Formula	Functional	Remark	log10 kf(200 °C) in s⁻¹	log10 kf(300 °C) in s⁻¹	log10 kf(400 °C) in s⁻¹
reaction Mo(EtCp)* → Mo* + (EtCp)* on Mo(110)	harmonic transition-state theory on r2SCAN+rVV10//rev-vdW-DF2	the same calculation in rev-vdW-DF2 missed its lab check on barriers; an adsorbate's ring lies on the surface, and has nearly left its metal	9.1	9.8	10.3